substitutional Al on the Ni site at the Σ5(210)[001] symmetric tilt grain boundary of CsCl-type NiAl, solute coverage 1.36 atoms/nm² / RPBE (remark: not checked against measurements) / segregation energy from the same sort of site in bulk NiAl (negative if bound) (most stable site): -1.00 eV